crystal	case	method	remark	Zn 2p3/2 core-level binding energy (CLBE, from the surface's pre-adsorption vacuum level, aligned to one measured peak) [eV]
hydroxylated wurtzite ZnO(0001), with 5.6 bridging OH per nm²	surface Zn atom (bonded to 4 O; 1.3 Å below the adsorbate-free surface's top heavy atom; one of 3 alike) beside the adsorbed product of the step O-H* + InEt3 → O-InEt2* + C2H6, coverage 0.92 per nm²	HSE06 ΔSCF on r²SCAN+rVV10 geometries	its lab check passed, but had no case like this; the slab has an unscreened polarization field; the slab's own field lowers the top's lines by roughly 0.2 eV against the substrate's; its calibration, in a metal, may not carry over; the product may have lower forms	1024.72